DFT results

Formula  Space group  Functional  Remark  Result
hexagonal YGa2(10-11) deposited on hexagonal K3Bi(10-10)  -  r²SCAN+rVV10 with HSE06 band edges  this method failed a lab check: a barrier's change between two metals on one substrate  Schottky barrier Φn -0.127 eV
R-3c CaCO3(10-14) on P3121 GaPO4(0001)  -  r²SCAN+rVV10 with HSE06 band edges  -  VBM of the film relative to the substrate 2.01 eV; CBM of the film relative to the substrate 2.43 eV
orthorhombic P(010)/tetragonal CuInSe2(101) stack  -  r²SCAN+rVV10 with HSE06 band edges  -  VBM of the film relative to the substrate 0.548 eV; CBM of the film relative to the substrate 0.199 eV
cubic PbS(111)/trigonal MgCl2(0001) stack  -  r²SCAN+rVV10 with HSE06 band edges  -  VBM of the film relative to the substrate 5.10 eV; CBM of the film relative to the substrate -1.46 eV
Pnma NaMgF3(010) on Cmce P(010)  -  r²SCAN+rVV10  -  work of separation per unit area 0.318 J m-2; shortest nearest-neighbor distance across the interface 2.91 Å; interface dipole 0.0566 eV
C3La2N6  No. 12  r2SCAN  -  bulk modulus 89 GPa
arsenene monolayer supported on ZrC(100)  -  r²SCAN+rVV10  -  unrelaxed W_sep 0.565 J m-2; equilibrium interlayer distance deq 3.05 Å; WF of the contact 4.04 eV; change in vacuum level upon adsorption of the 2D material 0.184 eV
TaN(10-10) (P-6m2) deposited on half-Heusler LiZnN(110), coincidence cell 2  -  r²SCAN+rVV10  this method failed a lab check: work of separation  work of separation per unit area 1.28 J m-2